First-principles data

Zn incorporated on the Pd sublattice (site 4 of 4) in ZrMn$_{2}$Pd$_{9}$ (P4/mmm) (1 out of 18) was studied in r²SCAN (remark: doubtful: it includes the strain energy of another functional's geometry), where its substitutional energy equals -0.4 eV.

Within r²SCAN, a neutral vacancy on the Ni sublattice in Hf$_{2}$NiSi$_{2}$ (P4/mbm) (30 atoms/cell) is found to have an average outward breathing displacement of the defect's nearest neighbours of -0.019 Å and a max. displacement of host atoms of 0.027 Å.